Calculated properties

At the r²SCAN-D4//ωB97X-D3(BJ) level, gas-phase H₂S activation by RhCl(CO)₂ through oxidative addition to yield RhH(SH)Cl(CO)₂ (remark: the same calculation in ωB97M-V missed its lab check on activation energies) shows a 298 K activation enthalpy for the singlet channel measured from the separated-reactant asymptote of -52.8 kJ/mol. According to r2SCAN meta-GGA, polar orthorhombic (Pca21) HfO2 with Ce on 12.5% of the cation sites (clamped to the polar phase's (001) plane at 0% biaxial strain, in its own lowest orientation, one quasi-random Hf28Ce4O64 cell) (remark: not checked against measurements) has a pseudocubic lattice parameter, shortest axis of 5.085 Å, a length of the middle pseudocubic axis of 5.121 Å and a pseudocubic long-axis length of 5.289 Å. At the r²SCAN+rVV10 level, a C atom (in C8H22N2Si; bonded to N and 3 C; C-N 1.48 Å, C-C 1.53 Å) of reacted SiH2(NHtBu)2 (turned into C8H23N2Si (with H from the slab, on Ru)) on Ru(0001), with a full layer of H in fcc hollows (coverage 0.63 per nm²) (remark: other products may be lower) shows a height h above the top non-H atom of the adsorbate-free slab of 4.4 Å. At the LAK on r²SCAN geometries level, MgZnO2 (Pmc21) with In on 6.25% of the Mg sites (1.3×10²¹ cm⁻³) (ordered alloy, periodic array of neutral dopants, at the undoped r2SCAN lattice, no spin-orbit coupling) (remark: the same calculation in HSE06 missed its lab check; the Fermi level is uncertain) shows a Fermi energy referenced to the VBM of 3.571 eV and an upward shift of the absorption onset energy of 0.729 eV. At the HISS level, Li on Ga's site next to O on N's site in wurtzite GaN [P63mc] (net spin 2 μB at charge +1 and 1 μB at charge 0) (remark: this method missed its lab check) shows an E(1+/0) - E_VBM of 0.56 eV and a donor ionization energy (1+/0) of 3.50 eV. According to PBEsol on rescaled r²SCAN geometries, the F-H pair (F off-centre on a vacant Mo site and interstitial H) in Mo [Im-3m] (108-site supercell) (remark: not checked against measurements; may include binding to the vacancy beside F; the interaction reaches far, so further shells and periodic images may matter; only an order of magnitude, with no vibrational entropy) has a common logarithm of the equilibrium pair formation constant at 100 °C (pairs over the product of unbound solutes, each normalised per host atom, at infinite dilution) of 13.3 and a common logarithm of the equilibrium pair formation constant at 400 °C (pairs over the product of unbound solutes, each normalised per host atom, at infinite dilution) of 7.4. At the r2SCAN meta-GGA level, an O atom (bonded to 3 Ga; 3.64 Å from the defect) at interstitial H (charge -1; as a hydroxyl; nearest metals Ga at 2.3 Å, Ga at 2.5 Å, Ga at 2.7 Å, Ga at 2.8 Å and Ga at 3.0 Å) in amorphous Ga₂O₃ (remark: not checked against measurements; a learned potential made the glass; metals trap two of the electrons; includes a lasting rearrangement of the glass; without the cell's charged background, about 0.2 eV higher per unit of positive charge; with the core hole its sign may differ) shows an O 1s binding energy shift without final-state effects, relative to the O average in the defect-free film of 0.10 eV and a defect-induced initial-state shift in the O 1s binding energy of the same atom of 0.14 eV. At the r²SCAN molecular dynamics level, one impact of a neutral 35 eV Ar atom on rearranged amorphous Si₃N₄ with F and NH (along the normal, straight-in line passing 1.77 Å from H (z = +0.7 Å) and 1.30 Å from N (z = 0), z from the top, slab at 0 K, depth convention positive below the host's highest atom) (remark: one trajectory, not a mean; a learned potential made the glass) shows a depth coordinate of the projectile at time 30.6 fs of 0.11 Å, a depth coordinate of the projectile at time 45 fs of 0.41 Å, a depth coordinate of the projectile at time 78.8 fs of 0.20 Å, a depth coordinate of the projectile at time 118.1 fs of -0.64 Å, a depth coordinate of the projectile at time 170.9 fs of -2.21 Å and a depth coordinate of the projectile at time 205.9 fs of -3.30 Å. According to HSE06 on r²SCAN geometries, an O atom (neighbours Ga at 1.87 Å (which has 4 O), Zn at 2.03 Å (4 O), In at 2.19 Å (4 O); 2.61 Å from the defect) at interstitial H (charge -1; as H on metal; nearest metals Ga at 1.6 Å, In at 1.9 Å, Ga at 2.9 Å, In at 3.3 Å and Ga at 3.4 Å) in amorphous 2:3:1 indium-gallium-zinc oxide (remark: such values missed their lab check; a learned potential made the glass; usually not the lowest form at this charge; includes a lasting rearrangement of the glass) has a ¹⁷O quadrupole coupling constant (C_Q) of 6.23 MHz and an electric-field-gradient (EFG) asymmetry η of 0.23. At the r²SCAN ΔSCF level, an O atom (neighbours Ga at 1.80 Å (which has 4 O), Zn at 1.91 Å (4 O), Ga at 1.97 Å (4 O); 2.47 Å from the defect) at interstitial H (charge -1; as H on metal; nearest metals Ga at 1.6 Å, Zn at 2.1 Å, In at 2.8 Å, Zn at 3.0 Å and Zn at 3.2 Å) in amorphous 1:2:1 indium-gallium-zinc oxide (remark: not checked against measurements; a learned potential made the glass; usually not the lowest form at this charge; without the cell's charged background, about 0.2 eV higher per unit of positive charge) shows an oxygen 1s core-level binding energy minus its mean value in the film without defects of -0.22 eV. At the GGA-PBEsol level, NiAl [Pm3̄m, cubic] (stretched along [210], otherwise unconstrained) shows a true tensile stress at 1% strain of 1.52 GPa, a true tensile stress at 2.5% strain of 3.46 GPa, a true tensile stress at 5% strain of 6.01 GPa, a true tensile stress at 7.5% strain of 8.01 GPa, a true tensile stress at 10% strain of 9.77 GPa and a true tensile stress at 12.5% strain of 11.1 GPa. At the harmonic transition-state theory on optB88-vdW//rev-vdW-DF2 level, the reaction AlH3(N(CH3)3)* → AlH2(N(CH3)3)* + H* on Al/Sc-terminated Al3Sc(111) precovered with 3.0 (Cp) per nm² (2.03 nm² cell) (remark: the same calculation in rev-vdW-DF2 missed its lab check on clean surfaces' barriers; the surface itself rearranges; may include a further rebuilding of the surface; no saddle, as the path falls straight to the products; may be too fast, as any rise to the separated fragments isn't counted) shows a log10(kf/s⁻¹) at 200 °C of 11.4, a log10(kf/s⁻¹) at 300 °C of 11.5, a log10(kf/s⁻¹) at 400 °C of 11.6 and a log10 of the reactive sticking coefficient at 300 °C, neglecting site blocking by the layer of 0.0.